Simulation summary

Task: estimate the r²SCAN result for B3C2Y2 (Cmmm).
Answer: volumetric mass density 4.59 g/cm^3, energy relative to competing phases 2 meV atom⁻¹ and D(EF) 0.29 per eV per atom

Task: estimate the r²SCAN result for BrF4FeTl2 (P4/mmm).
Answer: volumetric mass density 6.60 g/cm^3, energy relative to competing phases 10 meV atom⁻¹ and cohesive energy Ec 3.77 eV/atom

Task: estimate the r2SCAN+rVV10 result for cubic perovskite CsYbF3 (Pm-3m).
Answer: volumetric mass density 6.35 g/cm^3, energy relative to competing phases -9 meV atom⁻¹, cohesive energy Ec 4.78 eV/atom and D(EF) 0.29 per eV per atom

Q: What does vdW-DF3-opt2 give for Mo2NbS6Tl3 (P-62m)?
A: The volumetric mass density is 7.05 g/cm^3, the energy relative to competing phases is -13 meV atom⁻¹ and the D(EF) is 0.17 per eV per atom.

Q: What does DFT-LDA give for KAuZn2 (R-3m)?
A: The volumetric mass density is 6.36 g/cm^3 and the D(EF) is 0.32 per eV per atom.

Task: estimate the r2SCAN+rVV10 result for CdCs3In8 (I-4m2).
Answer: volumetric mass density 5.76 g/cm^3, energy relative to competing phases 6 meV atom⁻¹, cohesive energy Ec 2.33 eV/atom and D(EF) 0.24 per eV per atom

Task: estimate the r²SCAN result for Al3MgRh4 (P4/mmm).
Answer: volumetric mass density 7.94 g/cm^3, energy relative to competing phases -4 meV atom⁻¹ and D(EF) 0.17 per eV per atom

Q: What does r2SCAN+rVV10 give for vanadium(V) oxide (P21/m)?
A: The volumetric mass density is 3.34 g/cm^3, the energy relative to competing phases is 48 meV atom⁻¹ and the cohesive energy Ec is 5.90 eV/atom.
When V2O5 (Pmmn) is measured, the cohesive energy is 5.68 eV per atom (atomization enthalpy at 298 K, from measured heats, thermochemical cycle). When V2O5 (rhombic, Pmmn) is measured, the density is 3.357 g/cm³ (291 K).

Task: estimate the r²SCAN result for BaNaSe (P4/nmm).
Answer: volumetric mass density 3.43 g/cm^3, cohesive energy Ec 3.42 eV/atom and D(EF) 0.245 per eV per atom

Q: What does r²SCAN give for Th2RuGe2 (C2/m)?
A: The volumetric mass density is 10.26 g/cm^3, the cohesive energy Ec is 5.96 eV/atom and the D(EF) is 0.419 per eV per atom.

Task: estimate the r2SCAN+rVV10 result for AcN3Tc (Pm-3m).
Answer: volumetric mass density 9.69 g/cm^3, energy relative to competing phases -18 meV atom⁻¹, cohesive energy Ec 5.81 eV/atom and D(EF) 0.27 per eV per atom

Q: What does r²SCAN give for Al2N3Sc (Cmc21)?
A: The volumetric mass density is 3.39 g/cm^3 and the cohesive energy Ec is 5.96 eV/atom.

Q: What does r²SCAN give for ScMgIr2 (Fm-3m)?
A: The volumetric mass density is 12.03 g/cm^3, the energy relative to competing phases is 2 meV atom⁻¹, the cohesive energy Ec is 5.76 eV/atom and the D(EF) is 0.40 per eV per atom.

Q: What does r²SCAN give for KPtZn (P4/nmm)?
A: The volumetric mass density is 6.81 g/cm^3, the energy relative to competing phases is 138 meV atom⁻¹, the cohesive energy Ec is 2.95 eV/atom and the D(EF) is 0.24 per eV per atom.

Task: estimate the r2SCAN+rVV10 result for Cl5Cs3I2Sn2 (I4/mmm).
Answer: volumetric mass density 3.90 g/cm^3 and cohesive energy Ec 3.20 eV/atom

Task: estimate the r2SCAN+rVV10 result for BiCl4NbO2 (Pm).
Answer: volumetric mass density 4.23 g/cm^3, energy relative to competing phases 248 meV atom⁻¹ and cohesive energy Ec 4.16 eV/atom